Computed values

Crystal  Symmetry  Functional  Incompressibility [GPa]
cubic BiPt3O4  Pm-3n  PBEsol  207
tetragonal Fe2Ru3Ga  P4/mmm  r2SCAN  235